1. trigonal GaB$_3$As$_3$P in P3m1: PBEsol frequency of the lowest Γ-point optical mode (negative values denote imaginary frequencies) 65.42 1/cm